Relaxed structures from a DFT study of these cases:
- trihydrido(trimethylamine)aluminium adsorbed on a full inhibitor layer of aniline (bound by aniline → C6H6N* + ½ H2; 5.4 per nm²) on bare Cu(111)
- the reaction AlH3(NMe3) → AlH3* + NMe3* (AlH3(NMe3) = trihydrido(trimethylamine)aluminium) at a full inhibitor layer of aniline (bound by aniline → C6H6N* + ½ H2; 5.4 per nm²) on bare Cu(111)
- the reaction AlH3(NMe3) → AlH2(NMe3)* + H* (AlH3(NMe3) = trihydrido(trimethylamine)aluminium) at a full inhibitor layer of aniline (bound by aniline → C6H6N* + ½ H2; 5.4 per nm²) on bare Cu(111)
- the reaction [C6H5N]H* + AlH3(NMe3) → [C6H5N]AlH2(NMe3)* + H2 (AlH3(NMe3) = trihydrido(trimethylamine)aluminium) at a full inhibitor layer of aniline (bound by aniline → C6H6N* + ½ H2; 5.4 per nm²) on bare Cu(111)
- trihydrido(trimethylamine)aluminium adsorbed on a full inhibitor layer of aniline (bound by aniline → C6H6N* + ½ H2; 5.4 per nm²), less one molecule per cell, on bare Cu(111)
- the reaction AlH3(NMe3) → AlH2(NMe3)* + H* (AlH3(NMe3) = trihydrido(trimethylamine)aluminium) at a full inhibitor layer of aniline (bound by aniline → C6H6N* + ½ H2; 5.4 per nm²), less one molecule per cell, on bare Cu(111)
- the reaction [C6H6N]* + AlH3(NMe3) → H* + [C6H6N]AlH2(NMe3) (AlH3(NMe3) = trihydrido(trimethylamine)aluminium) at a full inhibitor layer of aniline (bound by aniline → C6H6N* + ½ H2; 5.4 per nm²), less one molecule per cell, on bare Cu(111)
- the reaction AlH3(NMe3) → AlH3* + NMe3* (AlH3(NMe3) = trihydrido(trimethylamine)aluminium) at a full inhibitor layer of aniline (bound by aniline → C6H6N* + ½ H2; 5.4 per nm²), less one molecule per cell, on bare Cu(111)

They can include metastable forms and reference structures, such as a clean host or a free molecule. Learned potentials proposed many of the starting structures, and made any amorphous part.

A slab (AlC45Cu108H54N8), relaxed in r2SCAN+rVV10 with the first 54 atoms held:
216
Lattice="13.0813 0 0 -6.5407 11.3288 0 0 0 30" pbc="T T F"
Cu 2.907 0 6
Cu 7.267 0 6
Cu 11.628 0 6
Cu 0.727 1.259 6
Cu 5.087 1.259 6
Cu 9.448 1.259 6
Cu -1.454 2.518 6
Cu 2.907 2.518 6
Cu 7.267 2.518 6
Cu 0.727 3.776 6
Cu 5.087 3.776 6
Cu 9.448 3.776 6
Cu -1.454 5.035 6
Cu 2.907 5.035 6
Cu 7.267 5.035 6
Cu -3.634 6.294 6
Cu 0.727 6.294 6
Cu 5.087 6.294 6
Cu -1.454 7.553 6
Cu 2.907 7.553 6
Cu 7.267 7.553 6
Cu -3.634 8.811 6
Cu 0.727 8.811 6
Cu 5.087 8.811 6
Cu -5.814 10.07 6
Cu -1.453 10.07 6
Cu 2.907 10.07 6
Cu 1.454 0 8.056
Cu 5.814 0 8.056
Cu 10.174 0 8.056
Cu -0.727 1.259 8.056
Cu 3.634 1.259 8.056
Cu 7.994 1.259 8.056
Cu 1.454 2.518 8.056
Cu 5.814 2.518 8.056
Cu 10.174 2.518 8.056
Cu -0.727 3.776 8.056
Cu 3.634 3.776 8.056
Cu 7.994 3.776 8.056
Cu -2.907 5.035 8.056
Cu 1.454 5.035 8.056
Cu 5.814 5.035 8.056
Cu -0.727 6.294 8.056
Cu 3.634 6.294 8.056
Cu 7.994 6.294 8.056
Cu -2.907 7.553 8.056
Cu 1.454 7.553 8.056
Cu 5.814 7.553 8.056
Cu -5.087 8.811 8.056
Cu -0.727 8.811 8.056
Cu 3.634 8.811 8.056
Cu -2.907 10.07 8.056
Cu 1.454 10.07 8.056
Cu 5.814 10.07 8.056
Cu -2.169 3.758 10.032
Cu 8.676 0.018 10.071
Cu 6.552 1.222 10.122
Cu 2.187 1.28 10.132
Cu 10.883 1.257 10.088
Cu 0.024 2.475 10.079
Cu 4.359 2.501 10.085
Cu 8.731 2.509 10.075
Cu 6.505 3.732 10.11
Cu 2.181 3.782 10.123
Cu 4.328 5 10.137
Cu 8.718 5.029 10.071
Cu 0.001 5.061 10.103
Cu -2.211 6.264 10.122
Cu 2.186 6.315 10.149
Cu 6.543 6.287 10.078
Cu 4.356 7.536 10.084
Cu -2.188 8.786 10.074
Cu 2.177 8.817 10.106
Cu 4.377 10.031 10.063
Cu -4.347 10.051 10.109
Cu -6.539 11.323 10.112
Cu -2.218 11.303 10.125
Cu 0.036 7.545 10.152
Cu 8.725 7.536 10.183
Cu 6.534 8.749 10.158
Cu -0.032 10.05 10.152
Cu 7.233 4.961 12.019
Cu -1.427 7.501 12.05
Cu 2.899 10.193 12.002
Cu 5.096 1.226 12.064
Cu -1.419 2.491 12.076
Cu 0.727 3.748 12.08
Cu 9.477 3.756 12.058
Cu 5.101 6.237 12.059
Cu 7.258 9.995 12.066
Cu 5.086 11.313 12.099
Cu 2.842 0.058 12.18
Cu 0.713 1.214 12.234
Cu 9.449 1.302 12.247
Cu 7.314 2.466 12.152
Cu 2.97 2.61 12.168
Cu -1.45 5.014 12.172
Cu 2.841 5.143 12.203
Cu 3.014 7.663 12.155
Cu -3.622 8.759 12.195
Cu 0.787 8.807 12.207
Cu 5.162 8.772 12.226
Cu -1.577 10.025 12.153
Cu 7.204 0.002 12.285
Cu 5.137 3.728 12.257
Cu 9.439 6.226 12.31
Cu 0.721 6.299 12.305
Cu 7.278 7.414 12.286
H -0.657 3.742 12.997
H 10.151 0.014 13.061
H 10.134 4.867 13.117
N 3.965 3.313 13.85
N 3.917 8.542 13.807
N 0.519 10.062 13.794
N 1.831 0.737 13.851
N 1.914 5.877 13.941
N -2.664 9.351 13.884
H -0.429 9.686 13.909
N 8.234 6.705 14.021
H 3.445 9.434 13.959
H 2.311 1.589 14.136
H 3.542 4.207 14.096
H 6.987 4.27 14.114
H 2.369 6.773 14.108
H -1.379 6.952 14.139
H 7.148 9.642 14.105
H -1.104 2.007 14.24
Al 9.048 2.839 14.175
H -3.126 10.21 14.176
H 4.939 0.803 14.252
H 5.159 6.238 14.442
H 8.613 7.583 14.375
H 0.861 3.444 14.602
H -1.673 4.251 14.875
C 1.469 0.078 15.028
H 11.136 0.63 14.976
C 7.599 4.516 14.989
C -5.688 10.15 15.044
H 7.711 0.953 15.125
C 4.303 2.705 15.063
C 8.106 5.861 15.082
C -1.682 7.425 15.078
C 4.316 8.119 15.073
C -2.347 8.656 15.061
C 0.955 10.167 15.136
C 4.776 1.392 15.158
C 11.551 1.619 15.166
C 1.651 5.354 15.213
C 4.939 6.886 15.292
C 1.105 4.086 15.445
H 0.721 8.082 15.469
C 7.765 0.061 15.746
N 10.473 2.514 15.664
C -2.122 3.912 15.807
H -0.744 1.534 15.915
C 0.911 9.031 15.946
H 3.584 9.897 16.04
H 6.822 2.817 16.08
H 10.13 4.557 16.08
C 7.351 3.762 16.17
H 3.765 4.433 16.218
H -0.754 5.902 16.245
H 2.466 7.073 16.216
H 6.686 8.513 16.205
C 4.06 8.933 16.192
C 7.111 9.505 16.235
C 1.769 0.658 16.272
H 2.289 1.605 16.292
C 4.123 3.415 16.262
C -1.341 6.808 16.273
C -2.696 9.203 16.31
H -3.232 10.14 16.335
C 5.006 0.814 16.397
C 1.997 6.112 16.352
C 8.466 6.3 16.38
H -1.202 11.118 16.445
H 8.861 7.3 16.49
H -1.375 3.954 16.595
C 5.252 6.478 16.579
C 0.89 3.642 16.745
H 5.71 5.513 16.728
H 0.482 2.656 16.904
H 9.99 0.968 17.016
C 10.209 2.029 17.042
C 7.848 0.152 17.131
C 1.04 9.116 17.319
C 7.723 4.235 17.41
C 1.434 0.035 17.465
H 9.392 2.584 17.486
C 4.376 2.839 17.495
C 8.29 5.516 17.497
C -1.676 7.372 17.496
C 4.365 8.513 17.474
C -2.364 8.58 17.501
C -5.705 10.11 17.46
H 7.896 1.125 17.597
C 4.813 1.523 17.577
H 11.117 2.192 17.63
C 1.782 5.657 17.638
C 4.964 7.276 17.681
C 1.206 4.412 17.854
H 0.979 8.214 17.913
C 1.218 10.352 17.929
H 7.522 3.652 18.301
H 4.137 9.163 18.311
H 1.684 0.526 18.4
H 4.217 3.431 18.391
H -1.39 6.882 18.42
H -2.652 9.052 18.435
H 7.138 9.595 18.383
H 4.998 1.048 18.533
H 8.572 5.92 18.463
H 2.089 6.278 18.473
H 5.209 6.934 18.681
H 1.037 4.033 18.854
H 1.265 10.437 19.008

A slab (AlC45Cu108H54N8), relaxed in r2SCAN+rVV10 with the first 54 atoms held:
216
Lattice="13.0813 0 0 -6.5407 11.3288 0 0 0 30" pbc="T T F"
Cu 2.907 0 6
Cu 7.267 0 6
Cu 11.628 0 6
Cu 0.727 1.259 6
Cu 5.087 1.259 6
Cu 9.448 1.259 6
Cu -1.454 2.518 6
Cu 2.907 2.518 6
Cu 7.267 2.518 6
Cu 0.727 3.776 6
Cu 5.087 3.776 6
Cu 9.448 3.776 6
Cu -1.454 5.035 6
Cu 2.907 5.035 6
Cu 7.267 5.035 6
Cu -3.634 6.294 6
Cu 0.727 6.294 6
Cu 5.087 6.294 6
Cu -1.454 7.553 6
Cu 2.907 7.553 6
Cu 7.267 7.553 6
Cu -3.634 8.811 6
Cu 0.727 8.811 6
Cu 5.087 8.811 6
Cu -5.814 10.07 6
Cu -1.453 10.07 6
Cu 2.907 10.07 6
Cu 1.454 0 8.056
Cu 5.814 0 8.056
Cu 10.174 0 8.056
Cu -0.727 1.259 8.056
Cu 3.634 1.259 8.056
Cu 7.994 1.259 8.056
Cu 1.454 2.518 8.056
Cu 5.814 2.518 8.056
Cu 10.174 2.518 8.056
Cu -0.727 3.776 8.056
Cu 3.634 3.776 8.056
Cu 7.994 3.776 8.056
Cu -2.907 5.035 8.056
Cu 1.454 5.035 8.056
Cu 5.814 5.035 8.056
Cu -0.727 6.294 8.056
Cu 3.634 6.294 8.056
Cu 7.994 6.294 8.056
Cu -2.907 7.553 8.056
Cu 1.454 7.553 8.056
Cu 5.814 7.553 8.056
Cu -5.087 8.811 8.056
Cu -0.727 8.811 8.056
Cu 3.634 8.811 8.056
Cu -2.907 10.07 8.056
Cu 1.454 10.07 8.056
Cu 5.814 10.07 8.056
Cu 6.544 1.21 10.103
Cu 10.909 1.211 10.097
Cu 2.165 1.286 10.081
Cu -0.015 2.502 10.073
Cu 4.341 2.495 10.103
Cu 8.709 2.515 10.061
Cu 2.174 3.767 10.127
Cu 6.479 3.753 10.106
Cu 10.896 3.762 10.065
Cu 4.313 4.997 10.134
Cu 8.717 5.037 10.095
Cu 0.004 5.061 10.087
Cu -2.218 6.287 10.106
Cu 2.19 6.31 10.134
Cu 6.547 6.285 10.088
Cu 4.364 7.54 10.083
Cu -2.185 8.798 10.079
Cu 2.177 8.793 10.1
Cu -4.384 10.034 10.092
Cu 4.397 10.038 10.115
Cu -2.18 11.299 10.068
Cu 2.157 11.323 10.072
Cu -4.361 7.554 10.159
Cu 0.03 7.555 10.153
Cu 6.545 8.761 10.202
Cu -0.013 10.044 10.151
Cu 6.548 11.299 10.157
Cu 2.868 0.05 11.989
Cu 5.1 6.213 12.048
Cu 2.912 10.143 12.007
Cu 5.096 1.202 12.069
Cu 0.732 1.306 12.129
Cu 9.421 1.281 12.079
Cu 7.265 2.477 12.069
Cu 11.583 2.521 12.085
Cu 9.45 3.742 12.088
Cu 0.664 3.762 12.063
Cu 7.238 4.932 12.063
Cu -1.486 5.008 12.075
Cu -1.431 7.503 12.07
Cu 11.594 0.009 12.211
Cu 2.907 2.502 12.232
Cu 2.796 5.089 12.189
Cu 0.691 6.317 12.238
Cu 9.468 6.256 12.244
Cu 2.993 7.619 12.161
Cu 5.152 8.738 12.24
Cu -3.582 8.804 12.168
Cu -5.77 10.005 12.214
Cu -1.499 10.04 12.153
Cu 7.252 0.005 12.263
Cu 5.071 3.714 12.269
Cu 7.286 7.41 12.282
Cu 0.784 8.827 12.252
H 0.829 1.641 13.662
N 3.912 3.228 13.825
N 3.987 8.282 13.813
N -2.673 9.664 13.775
H 7.362 9.882 13.849
H 4.993 11.287 13.839
H 8.178 4.116 13.904
N 1.699 5.844 13.867
N 8.441 6.814 13.874
N 0.686 10.149 13.855
H 5.039 5.763 14.027
H -3.109 10.559 13.998
H 3.311 3.999 14.117
H -0.334 4.067 14.055
H 3.587 9.166 14.128
H -0.239 9.839 14.149
Al 0.133 0.092 14.202
H 2.303 6.606 14.166
H -1.583 7.216 14.246
H -4.378 7.734 14.223
H 9.208 0.603 14.282
H 6.119 1.75 14.331
C 8.243 4.584 14.893
C 4.227 2.527 15.008
C 0.112 4.353 15.011
C 1.149 5.293 15.032
C 8.356 5.974 14.995
C 4.88 6.294 14.972
C 4.378 7.598 14.979
C -2.378 9.079 15.018
C 1.406 10.362 15.045
C -1.81 7.805 15.14
C 8.944 0.01 15.156
C 5.417 1.809 15.163
N 0.427 0.537 15.934
H 8.139 2.694 15.884
H 2.44 3.183 16.008
C 8.223 3.766 16.011
H 0.574 1.533 16.059
C 3.369 2.634 16.114
H -1.23 3.115 16.122
H 5.569 4.617 16.106
C 5.174 5.623 16.149
H 0.304 8.873 16.137
H -3.122 10.774 16.122
C -0.401 3.815 16.183
C 4.231 8.225 16.223
C 1.06 9.645 16.203
C -2.679 9.785 16.195
C 1.633 5.695 16.289
H 2.418 6.439 16.339
C 8.438 6.518 16.285
H 6.853 9.221 16.314
H 3.888 9.25 16.256
C 9.543 0.287 16.38
H 10.313 1.05 16.432
C 5.763 1.272 16.397
C -1.561 7.256 16.388
H 8.544 7.591 16.403
H 6.705 0.754 16.508
H -1.151 6.258 16.453
C -5.996 11.199 17.138
C 7.027 9.801 17.215
C 3.728 2.11 17.346
C 8.307 4.32 17.284
C 0.111 4.194 17.423
C 8.417 5.701 17.404
C 4.973 6.243 17.378
C 4.51 7.552 17.403
C -2.409 9.239 17.44
C 1.638 9.945 17.425
C 4.933 1.433 17.498
C 1.127 5.147 17.456
C -1.848 7.971 17.546
C 2.61 10.939 17.53
H 3.064 2.239 18.192
H 8.284 3.685 18.161
C 0.746 0.587 18.332
H 0.769 1.671 18.294
H -0.285 3.781 18.345
H 5.197 5.711 18.295
H 4.376 8.073 18.344
H 1.329 9.385 18.301
H -2.661 9.81 18.327
H 10.587 2.61 18.354
H 1.535 5.474 18.407
H 8.5 6.156 18.386
C 7.188 9.153 18.43
H 5.223 1.03 18.461
H -1.651 7.533 18.518
H 7.134 8.071 18.454
H 3.067 11.167 18.483
H -2.344 4.874 19.068
H 11.232 1.311 19.374
C 10.697 2.262 19.383
C -5.636 11.258 19.541
C -5.679 9.868 19.604
H 9.683 2.095 19.791
C -2.271 4.537 20.104
N -1.633 3.235 20.152
H 1.063 0.512 20.442
H 9.791 4.522 20.532
H 7.529 9.353 20.548
H -1.677 5.26 20.664
H -0.957 1.813 21.521
C -1.452 2.785 21.518
H 10.669 2.683 22.057
H -0.829 3.495 22.064

A slab (AlC45Cu108H54N8), relaxed in r2SCAN+rVV10 with the first 54 atoms held:
216
Lattice="13.0813 0 0 -6.5407 11.3288 0 0 0 30" pbc="T T F"
Cu 2.907 0 6
Cu 7.267 0 6
Cu 11.628 0 6
Cu 0.727 1.259 6
Cu 5.087 1.259 6
Cu 9.448 1.259 6
Cu -1.454 2.518 6
Cu 2.907 2.518 6
Cu 7.267 2.518 6
Cu 0.727 3.776 6
Cu 5.087 3.776 6
Cu 9.448 3.776 6
Cu -1.454 5.035 6
Cu 2.907 5.035 6
Cu 7.267 5.035 6
Cu -3.634 6.294 6
Cu 0.727 6.294 6
Cu 5.087 6.294 6
Cu -1.454 7.553 6
Cu 2.907 7.553 6
Cu 7.267 7.553 6
Cu -3.634 8.811 6
Cu 0.727 8.811 6
Cu 5.087 8.811 6
Cu -5.814 10.07 6
Cu -1.453 10.07 6
Cu 2.907 10.07 6
Cu 1.454 0 8.056
Cu 5.814 0 8.056
Cu 10.174 0 8.056
Cu -0.727 1.259 8.056
Cu 3.634 1.259 8.056
Cu 7.994 1.259 8.056
Cu 1.454 2.518 8.056
Cu 5.814 2.518 8.056
Cu 10.174 2.518 8.056
Cu -0.727 3.776 8.056
Cu 3.634 3.776 8.056
Cu 7.994 3.776 8.056
Cu -2.907 5.035 8.056
Cu 1.454 5.035 8.056
Cu 5.814 5.035 8.056
Cu -0.727 6.294 8.056
Cu 3.634 6.294 8.056
Cu 7.994 6.294 8.056
Cu -2.907 7.553 8.056
Cu 1.454 7.553 8.056
Cu 5.814 7.553 8.056
Cu -5.087 8.811 8.056
Cu -0.727 8.811 8.056
Cu 3.634 8.811 8.056
Cu -2.907 10.07 8.056
Cu 1.454 10.07 8.056
Cu 5.814 10.07 8.056
Cu 8.682 0.015 10.048
Cu 10.897 3.758 10.037
Cu 2.189 1.273 10.144
Cu 6.523 1.26 10.069
Cu 10.861 1.258 10.104
Cu -0.005 2.473 10.118
Cu 4.354 2.506 10.103
Cu 8.73 2.507 10.103
Cu 6.506 3.748 10.15
Cu 2.193 3.771 10.111
Cu 0.017 5.031 10.084
Cu 4.335 5.007 10.145
Cu 8.729 5.007 10.082
Cu -2.183 6.273 10.076
Cu 2.194 6.313 10.126
Cu 6.543 6.273 10.063
Cu 0.024 7.526 10.142
Cu 4.357 7.535 10.087
Cu -4.343 7.566 10.108
Cu -2.187 8.797 10.114
Cu 2.147 8.808 10.127
Cu 6.519 8.785 10.103
Cu 4.363 10.031 10.067
Cu -4.348 10.057 10.112
Cu 6.529 11.326 10.111
Cu -0.041 10.021 10.179
Cu -2.208 11.28 10.161
Cu 2.857 10.177 12.001
Cu 7.182 0.007 12.084
Cu 5.083 1.213 12.072
Cu 11.621 2.519 12.129
Cu 0.726 3.71 12.071
Cu -1.433 5.011 12.08
Cu 7.305 5.009 12.108
Cu 5.16 6.238 12.081
Cu 9.446 6.255 12.096
Cu -1.435 7.475 12.061
Cu 7.303 7.482 12.1
Cu 3.013 7.649 12.149
Cu 7.248 10.007 12.055
Cu 5.056 11.326 12.102
Cu 2.833 0.03 12.188
Cu 0.679 1.223 12.247
Cu 7.299 2.526 12.175
Cu 2.984 2.594 12.189
Cu 9.494 3.782 12.177
Cu 2.88 5.119 12.174
Cu 0.719 6.221 12.204
Cu -3.643 8.732 12.235
Cu 5.175 8.766 12.199
Cu 9.405 1.285 12.323
Cu 5.157 3.747 12.302
Cu 0.733 8.812 12.299
Cu -1.505 9.986 12.345
H 7.803 1.275 13.141
H -2.114 3.853 13.065
H 3.621 11.308 13.069
N 1.77 0.649 13.841
N 1.884 5.797 13.832
N 3.989 8.51 13.766
N 3.968 3.292 13.865
N -2.725 9.332 13.903
H 3.505 9.398 13.903
H 2.287 6.714 14.023
H 3.543 4.18 14.126
H -1.608 6.844 14.058
H 7.098 9.519 14.083
H 1.2 11.085 14.117
H 4.996 0.799 14.189
H 2.261 1.484 14.154
N 0.708 8.542 14.192
H -3.186 10.183 14.22
Al 8.937 2.765 14.347
H 11.902 1.848 14.418
H 0.817 3.354 14.471
H 5.13 6.159 14.5
H 0.427 7.611 14.473
H 7.63 4.689 14.555
H -1.88 4.088 15.035
C -1.916 7.283 15.012
C -2.528 8.54 15.042
C -5.796 10.057 15.018
C -5.175 11.31 15.008
H 11.028 0.445 15.067
C 4.732 1.319 15.114
C 4.248 2.629 15.068
C 1.56 5.286 15.094
C 4.243 8.048 15.057
C 1.071 10.716 15.124
N 7.845 3.934 15.206
C 11.438 1.424 15.313
C 1.028 4.011 15.316
C 4.83 6.806 15.326
C 0.76 9.36 15.277
N 10.348 2.305 15.802
H 7.866 1.295 16.017
C 10.847 3.692 15.986
H 3.403 9.814 15.954
H 12.191 1.299 16.09
H -1.041 5.692 16.122
H 2.235 7.068 16.08
C 3.872 8.855 16.148
C 7.728 0.234 16.197
C 1.817 6.083 16.224
H 8.488 6.35 16.157
C -1.632 6.593 16.179
H 6.54 8.434 16.187
C 6.955 9.431 16.21
C 1.643 0.567 16.251
C 4.855 0.645 16.316
H 2.184 1.501 16.272
C 3.966 3.256 16.293
H 3.6 4.273 16.292
C -2.933 9.013 16.302
H -1.339 10.951 16.31
H 10.051 4.319 16.376
H -3.425 9.972 16.366
C 7.705 4.376 16.531
C 0.803 3.574 16.615
C 5.019 6.395 16.638
C 0.545 8.92 16.602
H -1.411 3.688 16.693
H 0.429 2.575 16.774
H 5.456 5.427 16.833
H 0.261 7.897 16.777
C 8.079 5.675 16.904
H 9.836 0.753 17.152
C 10.038 1.817 17.174
H 6.802 2.557 17.218
C -2.022 7.083 17.419
C 7.174 10.059 17.433
C -5.283 11.299 17.442
C 4.54 1.265 17.521
C 4.107 2.584 17.497
C 7.169 3.532 17.508
C 1.562 5.646 17.51
C -2.692 8.299 17.462
C 4.067 8.437 17.452
C 1.037 11.106 17.504
H 9.191 2.356 17.588
C 1.052 4.373 17.721
C 4.645 7.201 17.709
C 0.698 9.77 17.682
H 10.921 2.002 17.794
C 7.922 6.102 18.214
H 7.661 0.454 18.346
H 1.777 6.309 18.341
H -1.797 6.53 18.323
H 3.759 9.085 18.266
H 1.487 0.47 18.378
H 3.868 3.106 18.417
H -3.019 8.717 18.409
H 6.888 9.564 18.354
H 4.635 0.719 18.453
H 8.203 7.116 18.471
H 0.865 3.999 18.721
H 4.799 6.855 18.724
H 0.528 9.38 18.681
C 7.032 3.961 18.821
C 7.409 5.248 19.185
H 6.597 3.289 19.553
H 7.291 5.589 20.206

A slab (C36Cu108H37N6), relaxed in r2SCAN+rVV10 with the first 54 atoms held:
187
Lattice="13.0813 0 0 -6.5407 11.3288 0 0 0 30" pbc="T T F"
Cu 2.907 0 6
Cu 7.267 0 6
Cu 11.628 0 6
Cu 0.727 1.259 6
Cu 5.087 1.259 6
Cu 9.448 1.259 6
Cu -1.454 2.518 6
Cu 2.907 2.518 6
Cu 7.267 2.518 6
Cu 0.727 3.776 6
Cu 5.087 3.776 6
Cu 9.448 3.776 6
Cu -1.454 5.035 6
Cu 2.907 5.035 6
Cu 7.267 5.035 6
Cu -3.634 6.294 6
Cu 0.727 6.294 6
Cu 5.087 6.294 6
Cu -1.454 7.553 6
Cu 2.907 7.553 6
Cu 7.267 7.553 6
Cu -3.634 8.811 6
Cu 0.727 8.811 6
Cu 5.087 8.811 6
Cu -5.814 10.07 6
Cu -1.453 10.07 6
Cu 2.907 10.07 6
Cu 1.454 0 8.056
Cu 5.814 0 8.056
Cu 10.174 0 8.056
Cu -0.727 1.259 8.056
Cu 3.634 1.259 8.056
Cu 7.994 1.259 8.056
Cu 1.454 2.518 8.056
Cu 5.814 2.518 8.056
Cu 10.174 2.518 8.056
Cu -0.727 3.776 8.056
Cu 3.634 3.776 8.056
Cu 7.994 3.776 8.056
Cu -2.907 5.035 8.056
Cu 1.454 5.035 8.056
Cu 5.814 5.035 8.056
Cu -0.727 6.294 8.056
Cu 3.634 6.294 8.056
Cu 7.994 6.294 8.056
Cu -2.907 7.553 8.056
Cu 1.454 7.553 8.056
Cu 5.814 7.553 8.056
Cu -5.087 8.811 8.056
Cu -0.727 8.811 8.056
Cu 3.634 8.811 8.056
Cu -2.907 10.07 8.056
Cu 1.454 10.07 8.056
Cu 5.814 10.07 8.056
Cu 10.897 3.751 10.045
Cu 6.526 1.242 10.072
Cu 10.892 1.245 10.083
Cu 2.184 1.274 10.145
Cu -0.01 2.475 10.12
Cu 4.355 2.499 10.096
Cu 8.717 2.521 10.083
Cu 2.182 3.771 10.102
Cu 6.493 3.76 10.124
Cu 0 5.037 10.097
Cu 4.322 5.004 10.143
Cu 8.726 5.009 10.081
Cu -2.184 6.268 10.074
Cu 2.188 6.313 10.129
Cu 6.543 6.272 10.061
Cu 0.023 7.542 10.144
Cu 4.354 7.54 10.096
Cu -4.339 7.57 10.108
Cu -2.184 8.805 10.11
Cu 2.157 8.793 10.123
Cu 6.512 8.787 10.113
Cu 4.371 10.035 10.085
Cu -4.351 10.063 10.118
Cu -6.527 11.325 10.1
Cu 2.159 11.32 10.05
Cu -0.036 10.031 10.17
Cu -2.214 11.286 10.159
Cu 0.71 3.713 12.049
Cu -1.452 7.461 12.048
Cu 2.903 10.157 12.019
Cu 7.266 0.017 12.096
Cu 11.613 0.003 12.088
Cu 5.128 1.195 12.074
Cu 9.431 1.261 12.09
Cu 7.292 2.501 12.108
Cu -1.487 4.968 12.107
Cu 7.299 4.993 12.101
Cu 5.144 6.242 12.053
Cu 9.423 6.255 12.09
Cu 7.293 7.501 12.085
Cu 7.242 10.01 12.071
Cu 2.837 0.055 12.203
Cu 11.586 2.486 12.157
Cu 2.994 2.587 12.169
Cu 9.447 3.749 12.172
Cu 2.837 5.12 12.179
Cu 0.686 6.253 12.21
Cu 3.009 7.629 12.185
Cu -3.637 8.767 12.229
Cu 0.678 1.225 12.265
Cu 5.149 3.746 12.273
Cu 0.768 8.84 12.27
Cu 5.127 8.809 12.251
Cu -1.453 9.99 12.321
H 10.894 3.759 13.114
N 3.959 3.32 13.832
N 1.785 5.77 13.832
N 1.817 0.737 13.851
H -2.031 6.791 13.942
N 4.054 8.323 13.854
N -2.679 9.424 13.856
H 0.402 3.427 14.03
H 5.697 6.16 13.995
H 2.139 11.044 14.025
H 5.377 1.015 14.129
H 3.481 4.178 14.105
H 2.227 6.637 14.135
H 7.303 9.558 14.083
H 2.262 1.601 14.153
N 0.712 8.774 14.162
H 3.516 9.125 14.179
H -3.059 10.31 14.186
H 0.153 7.999 14.505
C -2.151 7.271 14.921
C 1.435 0.063 15.026
C 4.353 2.699 15.029
C 0.558 3.964 14.97
C 1.262 5.171 14.988
C 5.335 6.539 14.958
C 4.5 7.66 15.006
C -2.487 8.628 14.994
C -5.647 10.104 15.024
C 1.892 10.714 15.04
C 5.069 1.5 15.061
C 1.112 9.551 15.209
H 9.488 1.014 15.932
H -1.757 5.439 15.947
H 6.441 5.054 16.024
C 8.889 0.128 16.117
H -0.514 2.477 16.066
C 0.033 3.41 16.128
C 5.786 5.913 16.109
C -2.016 6.486 16.054
C 1.444 5.792 16.235
H 6.773 8.43 16.168
C 7.129 9.449 16.205
H -0.562 11.307 16.248
C 1.65 0.674 16.271
C 5.428 0.908 16.26
H 2.096 1.659 16.305
C 4.012 3.288 16.258
H 3.456 4.218 16.263
H 2.002 6.721 16.284
C 4.129 8.132 16.277
C -2.676 9.173 16.273
H 3.514 9.019 16.355
H -2.945 10.218 16.368
C 0.787 9.196 16.542
H 0.162 8.326 16.712
C -2.218 7.04 17.314
C 0.226 4.034 17.357
C 0.94 5.228 17.396
C 5.398 6.384 17.361
C 4.566 7.496 17.429
C -2.551 8.388 17.408
C -5.77 10.081 17.43
C 2.041 11.074 17.418
C 1.306 0.034 17.452
C 5.085 1.501 17.471
C 4.378 2.699 17.458
C 1.249 9.94 17.612
H -2.12 6.427 18.201
H 8.938 0.323 18.261
H -0.172 3.595 18.263
H 1.103 5.736 18.34
H 5.745 5.891 18.261
H 7.065 9.562 18.349
H 1.48 0.543 18.394
H 5.372 1.034 18.405
H 4.101 3.185 18.387
H 4.26 7.891 18.392
H -2.722 8.842 18.378
H 0.981 9.634 18.618

A molecule (AlC9H17N2), relaxed in r2SCAN+rVV10:
29
AlC9H17N2
N -0.313 0.735 -1.323
C -0.77 1.624 -0.367
C -0.387 2.977 -0.38
C -0.834 3.859 0.59
C -1.678 3.43 1.61
C -2.073 2.097 1.629
C -1.633 1.206 0.662
H 0.225 1.212 -2.034
H 0.271 3.329 -1.17
H -0.518 4.895 0.548
H -2.024 4.121 2.368
H -2.741 1.743 2.406
H -1.976 0.177 0.678
Al -0.506 -1.074 -1.534
H 0.058 -1.539 -2.954
H -1.802 -1.761 -0.906
C 0.872 -3.34 -0.423
N 0.919 -1.869 -0.304
C 0.644 -1.469 1.091
C 2.253 -1.379 -0.704
H -0.119 -3.688 -0.135
H 1.063 -3.62 -1.458
H 1.625 -3.798 0.226
H -0.343 -1.83 1.377
H 1.398 -1.892 1.763
H 0.657 -0.382 1.162
H 3.024 -1.801 -0.052
H 2.445 -1.669 -1.736
H 2.264 -0.293 -0.628
